Formula & Symmetry & System & Theory & Remark & γ$_{surf}$ [J m⁻²] \\
\hline
Sr$_{2}$Ga$_{2}$O$_{5}$ & #61 & (001)-oriented surface & r²SCAN & - & 1.19 \\
SnGeO4 & P21/c & (10-2) surface & r²SCAN & - & 1.46 \\
TaCo$_{4}$Al$_{3}$ & #139 & (116)-oriented surface & r²SCAN & - & 2.66 \\
brannerite-type CdV$_{2}$O$_{6}$ & #12 & (201)-oriented surface & r2SCAN+rVV10 & - & 0.87 \\
Ca$_{3}$Bi$_{2}$O & #63 & (021)-oriented surface & r²SCAN & - & 0.62 \\
AgCuHgSiS$_{4}$ & #82 & (001)-oriented surface & r2SCAN+rVV10 & may be polar & 1.23 \\
C$_{6}$H$_{6}$O$_{8}$N$_{4}$F$_{4}$ & #14 & (010)-oriented surface & r2SCAN+rVV10 & - & 0.16 \\
Li$_{2}$CaHfF$_{8}$ & #82 & (112)-oriented surface & r²SCAN & - & 0.58 \\
CoNiSi$_{2}$ & #11 & (011)-oriented surface, spin polarization neglected & r²SCAN & - & 1.91 \\
Ba$_{2}$YInSe$_{5}$ & #36 & (113)-oriented surface & r2SCAN+rVV10 & may be polar & 0.66 \\
Mg$_{3}$Ni$_{2}$Ga & #227 & (331)-oriented surface, spin polarization neglected & r²SCAN & - & 1.38 \\
ScRhZn & #63 & (011)-oriented surface & r²SCAN & - & 1.46 \\
YCo$_{2}$B$_{2}$ & #139 & (001)-oriented surface, spin polarization neglected & r²SCAN & - & 2.02 \\
Cr$_{3}$Ir$_{7}$ & #38 & (011)-oriented surface & r²SCAN & - & 2.96 \\
ZrMoMn & #74 & (110)-oriented surface & r²SCAN & - & 2.41 \\
Zr$_{2}$ZnGa$_{3}$ & #8 & (111)-oriented surface & r²SCAN & - & 1.59 \\
Sc$_{12}$Cu$_{5}$In & #71 & (031)-oriented surface & r²SCAN & - & 1.45 \\
B2 HoCd & - & (110)-oriented surface & r²SCAN & - & 1.11 \\
CsYF$_{4}$ & #63 & (010)-oriented surface & r²SCAN & - & 0.21 \\
CaAu$_{2}$In & #225 & (111)-oriented surface & r2SCAN+rVV10 & - & 1.05 \\
KCdCl$_{3}$ & #62 & (102)-oriented surface & r2SCAN+rVV10 & - & 0.29 \\
Ti$_{3}$CuO & #63 & (010)-oriented surface & PBEsol & - & 2.15 \\
La$_{2}$Cu$_{2}$Sn & #127 & (201)-oriented surface & r²SCAN & - & 0.85 \\
Zr$_{4}$PdSi & #124 & (310)-oriented surface & r²SCAN & - & 1.99 \\
Hf$_{2}$AlSi$_{2}$ & #71 & (010)-oriented surface & r²SCAN & - & 1.51 \\
Zr$_{13}$Zn$_{2}$ & #2 & (221)-oriented surface & r²SCAN & perhaps lowered by a distortion & 1.68 \\
inverse spinel NiFe$_{2}$O$_{4}$ & #74 & (013)-oriented surface & r²SCAN & - & 1.57 \\
Zr$_{2}$AuZn$_{16}$ & #160 & (11-20)-oriented surface & r²SCAN & - & 1.31 \\
PrPdZn & P-62m & (10-10) surface & r²SCAN & - & 1.14 \\
TaBe$_{12}$ & #139 & (101)-oriented surface & r²SCAN & - & 2.41 \\
Y$_{6}$Mg$_{5}$Sn & #65 & (130)-oriented surface & r²SCAN & - & 1.09 \\
PrBi$_{7}$Sn$_{6}$O$_{24}$ & #1 & (001)-oriented surface & r²SCAN & - & 0.81 \\